DFT results

Formula, Symmetry, Method, Remark, Energy of formation [eV/atom], experiment
TbPtAs, F-43m, r2SCAN meta-GGA, -, -1.29, -
monoclinic AsGa8N2P3Sb2, "C2, No. 5", SCAN, doubtful: it includes the strain energy of another functional's geometry, -0.26, -
rhombohedral AgAl4Cu2, "R-3m, No. 166", PET-OMat-S (machine-learned potential), -, -0.07, -
cubic Cu2PbSn3, "Pn-3m, No. 224", SCAN+rVV10, doubtful: it includes the strain energy of another functional's geometry, 0.09, -
orthorhombic Cu2IrNi2, "Imm2, No. 44", r2SCAN meta-GGA, -, 0.09, -
tetragonal C2LuNi, "P4/nmm, No. 129", r2SCAN meta-GGA, -, -0.41, -
tetragonal BaIn6Zn, "P4/mmm, No. 123", DFT-LDA, doubtful: it includes the strain energy of another functional's geometry, -0.25, -
tetragonal Al3Co6MoTi2, "P4/mmm, No. 123", DFT-LDA, doubtful: it includes the strain energy of another functional's geometry, -0.51, -
tetragonal Ga4HfLa2Sc, "P4/mmm, No. 123", PET-OMAD-S (machine-learned potential), -, -0.54, -
tetragonal Be4Te5Zn, "I-4m2, No. 119", GGA-PBEsol, -, -0.34, -
orthorhombic Hf3Ir6ScY2, "Immm, No. 71", HSE06 hybrid DFT, -, -0.99, -
KHSe, P21/m, r2SCAN meta-GGA, doubtful: it relaxed to a cell whose proportions differ from the given one's by over 8%, -0.83, KHSe (R-3m): formation enthalpy -150 kJ/mol
RbGeO, I4/mmm, GGA-PBEsol, -, -0.88, -
orthorhombic CoGe3Pd2Ti3, "Amm2, No. 38", GGA-PBEsol, -, -0.71, -
orthorhombic CdCuMg2O4, "Pmm2, No. 25", rev-vdW-DF2, -, -1.58, -
orthorhombic Ag2MgSnTe4, "Aem2, No. 39", GGA-PBEsol, -, -0.26, -